First-principles data

WSiC2 (P3m1) / DFT (PBEsol) (remark: doubtful: it includes the strain energy of another functional's geometry) / formation energy: 0.24 eV atom⁻¹